| formula | symmetry | method | magnetic moment [μB per atom] |
|---|---|---|---|
| rock-salt magnesium monosulfide | No. 225 | r2SCAN+U+rVV10 | 0.00 |
| ReBa3N4H | No. 140 | r2SCAN | 0.00 |
| Nb3O5F4 | C2/m | r2SCAN+rVV10 | 0.00 |
| Ru4TiHf3 | No. 229 | r2SCAN | 0.00 |